Simulation summary

[HSE06 on r2SCAN geometries] am-InGaZnO₄, O atom (bonded to 2 In and 2 Zn; 3.58 Å from the defect) at an O vacancy (charge 0; the missing O was bonded to 2 Ga and 2 Zn; nearest metals Ga at 1.4 Å, Zn at 1.6 Å, Zn at 2.3 Å, Ga at 2.4 Å and Zn at 3.5 Å) (remark: such values missed their lab check; a learned potential made the glass; the sign means little, as η is near 1): quadrupole coupling C_Q of ¹⁷O = -0.97 MHz
[scalar-relativistic PBE0] an isolated pair of neutral Ne and Zr atoms, lowest electronic state found, relative to the separate atoms (remark: not checked against measurements): interaction energy (1.1 Å apart) = 44.11 eV, interaction energy (1.2 Å apart) = 29.43 eV, interaction energy (1.3 Å apart) = 19.50 eV, interaction energy (1.4 Å apart) = 12.84 eV, interaction energy (1.5 Å apart) = 8.457 eV, interaction energy (1.6 Å apart) = 5.618 eV
[HSE06 on r2SCAN geometries] Ga-doped 3C-SiC (F-43m) with 6.25% of the Si sites substituted (3.0×10²¹ cm⁻³), periodic charge-neutral doping, pristine r2SCAN lattice constants, SOC not included (remark: not checked against measurements): shift of the valence band edge on doping (aligned at the host's cores) = 0.294 eV, spectral weight kept by the valence band edge = 86 %, share of the valence band edge on Ga = 6.3 %, shift of the conduction band edge on doping (aligned at the host's cores) = 0.205 eV, spectral weight kept by the conduction band edge = 97 %, share of the conduction band edge on Ga = 4.4 %
[r2SCAN on HSE06 geometries] 4H-SiC in P63mc, interstitial Ti, 4H polytype, charge +3, spin 1/2, about Cs symmetry, nucleus: C with 4 Si at 1.90 to 2.04 Å and 1 Ti at 2.06 Å, 2.06 Å from the atom with the most spin, mean of 2 alike (remark: a mean over unlike nuclei or directions; in a test radical the isotropic part was over 25% off the all-electron value): isotropic ¹³C hyperfine coupling a = 1.65 MHz, axial ¹³C hyperfine coupling b (A∥ = a + 2b) = 5.48 MHz